At the PET-OMat-S (machine-learned potential) level, Ni2In2Bi [P3m1] shows a stiffness matrix element C44 of 4.76 GPa, a Poisson's ratio (Voigt–Reuss–Hill average) of 0.431, a polycrystalline longitudinal sound velocity of 3.029 km/s, an aggregate shear-wave velocity VS of 1.057 km/s and a θD from elastic constants of 131.9 K.

At the PET-OMat-S (machine-learned potential) level, Al₃As₃Mn₆Zr [P-6m2] shows a stiffness matrix element C44 of 82.17 GPa, a Poisson's ratio (Voigt–Reuss–Hill average) of 0.219, a polycrystalline longitudinal sound velocity of 6.349 km/s, an aggregate shear-wave velocity VS of 3.807 km/s and a θD from elastic constants of 517.5 K.

According to PET-OMat-S (machine-learned potential), Cu₂Pb [I4/mmm] has a stiffness matrix element C44 of 6.24 GPa, a Poisson's ratio (Voigt–Reuss–Hill average) of 0.417, a polycrystalline longitudinal sound velocity of 2.966 km/s, an aggregate shear-wave velocity VS of 1.121 km/s and a θD from elastic constants of 144.9 K.

At the Stillinger-Weber (force field) level, Cd₃S₂Te [P3m1] shows a stiffness matrix element C44 of 28.98 GPa, a Poisson's ratio (Voigt–Reuss–Hill average) of 0.261, a polycrystalline longitudinal sound velocity of 4.193 km/s, an aggregate shear-wave velocity VS of 2.383 km/s and a θD from elastic constants of 261.0 K.

According to SevenNet-0+D3(BJ) (machine-learned potential), Ca₂HN [P-3m1] (on the lattice of Ca2NF) has a stiffness matrix element C44 of 19.80 GPa.

According to MACE-MPA-0 (machine-learned potential), ordered Sc₀.₅Ga₀.₅N [R-3m] (on the lattice of InGaN2) has a stiffness matrix element C44 of 38.56 GPa, a Poisson's ratio (Voigt–Reuss–Hill average) of 0.346, a polycrystalline longitudinal sound velocity of 6.116 km/s, an aggregate shear-wave velocity VS of 2.968 km/s and a θD from elastic constants of 442.4 K.

According to optB88-vdW, S₂Ti [P-3m1] (on the lattice of SnS2) has a stiffness matrix element C44 of 10.03 GPa and a Poisson's ratio (Voigt–Reuss–Hill average) of 0.047.

At the PET-OMat-S (machine-learned potential) level, HfZr3N4 [R-3m] shows a stiffness matrix element C44 of 159.4 GPa, a Poisson's ratio (Voigt–Reuss–Hill average) of 0.269, a polycrystalline longitudinal sound velocity of 6.870 km/s, an aggregate shear-wave velocity VS of 3.863 km/s and a θD from elastic constants of 558.7 K.

According to MACE-MPA-0 (machine-learned potential), N₈Si₅Ti [I-4] has a stiffness matrix element C44 of 136.8 GPa.

According to PET-OMAD-S (machine-learned potential), ordered Mg₀.₂₅Cd₀.₇₅S₀.₅Se₀.₅ [P3m1] has a stiffness matrix element C44 of 11.47 GPa, a Poisson's ratio (Voigt–Reuss–Hill average) of 0.381, a polycrystalline longitudinal sound velocity of 3.911 km/s, an aggregate shear-wave velocity VS of 1.715 km/s and a θD from elastic constants of 194.8 K.

According to SevenNet-l3i5+D3(BJ) (machine-learned potential), ordered In₀.₄Ga₀.₆N [R3m] has a stiffness matrix element C44 of 52.79 GPa, a Poisson's ratio (Voigt–Reuss–Hill average) of 0.312, a HV (empirical estimate) of 9.977 GPa, a polycrystalline longitudinal sound velocity of 6.140 km/s, an aggregate shear-wave velocity VS of 3.211 km/s and a θD from elastic constants of 452.7 K.

At the PBEsol+D3(BJ) level, β-AgLi [Pm-3m] shows a stiffness matrix element C44 of 43.00 GPa.

According to rigid-ion Morse (force field), ordered SrZr₀.₅Ti₀.₅O₃ [P4/mmm] has a stiffness matrix element C44 of 90.79 GPa.

At the DFT-LDA level, CaF2-type CoSi₂ shows a stiffness matrix element C44 of 96.24 GPa. As measured, it has a C44 of 84 GPa (single crystal, 298 K, ultrasonic).

At the SevenNet-l3i5+D3(BJ) (machine-learned potential) level, HfSSe₃Sn [P3m1] shows a stiffness matrix element C44 of 10.20 GPa and a Poisson's ratio (Voigt–Reuss–Hill average) of 0.280.

According to MACE-MPA-0 (machine-learned potential), AlCo₈Ta₃ [P3m1] has a stiffness matrix element C44 of 43.15 GPa.

According to PET-MAD-S 1.6 (machine-learned potential), AsAu₃S₃ [R3c] has a stiffness matrix element C44 of 12.67 GPa.

According to MACE-MPA-0 (machine-learned potential), CoPtNi2 [P4mm] has a stiffness matrix element C44 of 128.7 GPa, a Poisson's ratio (Voigt–Reuss–Hill average) of 0.304, a polycrystalline longitudinal sound velocity of 5.306 km/s, an aggregate shear-wave velocity VS of 2.818 km/s and a θD from elastic constants of 405.7 K.

According to PET-OMAD-S (machine-learned potential), ordered CdSe₀.₈Te₀.₂ [I-4m2] has a stiffness matrix element C44 of 20.61 GPa, a Poisson's ratio (Voigt–Reuss–Hill average) of 0.366, a polycrystalline longitudinal sound velocity of 3.457 km/s, an aggregate shear-wave velocity VS of 1.588 km/s and a θD from elastic constants of 172.8 K.

At the rigid-ion Morse (force field) level, Co₃Mg₂O₅ [I-4m2] shows a stiffness matrix element C44 of 59.87 GPa, a Poisson's ratio (Voigt–Reuss–Hill average) of 0.378, a polycrystalline longitudinal sound velocity of 6.204 km/s, an aggregate shear-wave velocity VS of 2.744 km/s and a θD from elastic constants of 402.2 K.

According to PET-OMat-S (machine-learned potential), CoGePtSi [P4mm] has a stiffness matrix element C44 of 80.87 GPa and a Poisson's ratio (Voigt–Reuss–Hill average) of 0.356.

At the r2SCAN meta-GGA level, L12 Ni3Pt [Pm-3m] shows a stiffness matrix element C44 of 109.8 GPa, a largest atomic spin magnetic moment of 0.826 μ_B, a Poisson's ratio (Voigt–Reuss–Hill average) of 0.319, a polycrystalline longitudinal sound velocity of 5.203 km/s, an aggregate shear-wave velocity VS of 2.684 km/s and a θD from elastic constants of 391.9 K.

According to PET-OMat-S (machine-learned potential), InAl2As3 [P3m1] has a stiffness matrix element C44 of 29.58 GPa, a Poisson's ratio (Voigt–Reuss–Hill average) of 0.263, a HV (empirical estimate) of 5.048 GPa, a polycrystalline longitudinal sound velocity of 4.929 km/s, an aggregate shear-wave velocity VS of 2.795 km/s and a θD from elastic constants of 314.6 K.

At the Stillinger-Weber (force field) level, Hg5STe4 [R3m] shows a stiffness matrix element C44 of 13.98 GPa, a Poisson's ratio (Voigt–Reuss–Hill average) of 0.349, a polycrystalline longitudinal sound velocity of 2.886 km/s, an aggregate shear-wave velocity VS of 1.391 km/s and a θD from elastic constants of 147.0 K.